DFT results

Within DFT-LDA, Ca2In2O5 (space group C2/c) is found to have a hole effective mass (harmonic mean over directions) of 0.674 m₀ and an energy relative to the Ima2 phase of 74.26 meV per atom.